Simulation summary

With DFT-PBE, we obtain for Hf3ZrS4Se4 [P3m1] (+2.4% biaxial strain in the (0001) plane, other dimensions held) an electron effective mass m* of 0.63 mₑ. With DFT-PBE, we obtain for ZrSi<sub>3</sub>O<sub>8</sub> [C2/m, monoclinic] an electron effective mass m* of 1.06 mₑ. With DFT-PBE, we obtain for GeSiO<sub>4</sub> [P2<sub>1</sub>, monoclinic] (-1.2% biaxial strain in the (100) plane) an electron effective mass m* of 0.58 mₑ. With DFT-PBEsol, we obtain for an ultrathin sheet of WSSe (+2% uniaxial strain along a shortest lattice vector) an electron effective mass m* of 0.30 mₑ. With DFT (LDA), we obtain for TiHfC<sub>2</sub> [P6<sub>3</sub>mc, hexagonal] an electron effective mass m* of 0.37 mₑ. Calculations on SbNbO<sub>4</sub> [Cmmm, orthorhombic] with DFT-r2SCAN yield an electron effective mass m* of 0.25 mₑ. Calculations on Rb2PNO6 [Pm] with DFT-PBEsol yield an electron effective mass m* of 1.15 mₑ. With DFT-r2SCAN, we obtain for Sc<sub>5</sub>InN<sub>6</sub> [P2/m, monoclinic] (+2.4% biaxial strain in the (001) plane, other dimensions held) an electron effective mass m* of 0.34 mₑ. Calculations on MgZn<sub>4</sub>S<sub>5</sub> [R3m, rhombohedral] with DFT-PBE yield an electron effective mass m* of 0.18 mₑ. With PBE+D3(BJ), we obtain for SnPtS<sub>4</sub> [P2/m, monoclinic] (on the lattice of TiPtS4) an electron effective mass m* of 0.60 mₑ. Calculations on KNaTiO<sub>3</sub> [C2/c, monoclinic] (-3% uniaxial strain along [010]) with DFT-PBEsol (remark: doubtful) yield an electron effective mass m* of 2.89 mₑ. Calculations on h-boron nitride (-2.4% uniaxial strain along [11-20]) with rev-vdW-DF2 yield an electron effective mass m* of 0.52 mₑ. With DFT-r2SCAN, we obtain for NaCl-type sodium iodide (-4.5% uniaxial strain along [111], other dimensions held) an electron effective mass m* of 0.28 mₑ. Calculations on Sr<sub>2</sub>BiTaO<sub>6</sub> [Pmm2, orthorhombic] (at 6 GPa) with DFT-PBEsol yield an electron effective mass m* of 1.28 mₑ. Calculations on LiLaHfTiO<sub>6</sub> [F-43m, cubic] with DFT-PBEsol (remark: doubtful) yield an electron effective mass m* of 0.60 mₑ. Calculations on Zr4S7Se [P3m1] with PBE+D3(BJ) yield an electron effective mass m* of 0.58 mₑ. Calculations on rutile zinc(II) fluoride (+2.4% biaxial strain in the (001) plane, other dimensions held) with DFT-PBE yield an electron effective mass m* of 0.44 mₑ. With DFT-PBEsol, we obtain for YZnGaO4 [R3m] an electron effective mass m* of 0.34 mₑ. With DFT-PBEsol, we obtain for Zn<sub>4</sub>Se<sub>2</sub>STe [Pm, monoclinic] (+0.75% biaxial strain in the (010) plane) an electron effective mass m* of 0.10 mₑ. With DFT-r2SCAN, we obtain for ZrGe<sub>3</sub>O<sub>8</sub> [Immm, orthorhombic] an electron effective mass m* of 0.29 mₑ. Calculations on Mo4SSe7 [P3m1] (+0.8% biaxial strain in the (0001) plane) with GFN1-xTB (tight binding) (remark: doubtful: it relaxed to a cell whose proportions differ from the given one's by over 8%) yield an electron effective mass m* of 0.88 mₑ. With DFT-PBE, we obtain for Si2N2O [Cmc21] (+1% biaxial strain in the (001) plane, other dimensions held) an electron effective mass m* of 0.45 mₑ. With DFT-PBEsol, we obtain for MnSiN2 [Pna21] (+1% biaxial strain in the (010) plane, other dimensions held) an electron effective mass m* of 3.42 mₑ. Calculations on delafossite CuTaN2 [R-3m] (+1.6% biaxial strain in the (10-10) plane) with GLLB-SC yield an electron effective mass m* of 0.48 mₑ. With DFT-PBEsol, we obtain for HgMg3S3Se [P3m1] an electron effective mass m* of 0.17 mₑ. Calculations on CdZnTe<sub>2</sub> [R3m, rhombohedral] (-1.2% biaxial strain in the (0001) plane) with PBE+D3 yield an electron effective mass m* of 0.06 mₑ. Calculations on W<sub>3</sub>MoSSe<sub>7</sub> [P3m1, trigonal] with optB88-vdW yield an electron effective mass m* of 0.55 mₑ. With LAK, we obtain for Ge2ZrSnO6 [R3m] (+1% biaxial strain in the (10-10) plane) an electron effective mass m* of 0.75 mₑ. Calculations on barium indium tantalate (Ba<sub>2</sub>InTaO<sub>6</sub>) [P4/mmm, tetragonal] with DFT-r2SCAN (remark: doubtful) yield an electron effective mass m* of 0.49 mₑ. With DFT-r2SCAN, we obtain for TaSbO<sub>5</sub> [Cmmm, orthorhombic] an electron effective mass m* of 0.38 mₑ. With DFT-PBE, we obtain for Li<sub>2</sub>ZrTeO<sub>6</sub> [R3, rhombohedral] an electron effective mass m* of 0.78 mₑ. Calculations on GaAlP<sub>2</sub> [P3m1, trigonal] (+0.75% uniaxial strain along [11-20]) with DFT-PBE yield an electron effective mass m* of 0.39 mₑ.